{"compound": "B₂BaHfO₆", "space_group": "R3̄", "method": "DFT (PBEsol)", "lowest optical phonon at the zone centre (negative if imaginary) [cm⁻¹]": 72.54, "mean electronic relative permittivity": 3.448, "long-wavelength refractive index (mean over directions)": 1.857, "birefringence (extraordinary less ordinary index)": -0.149}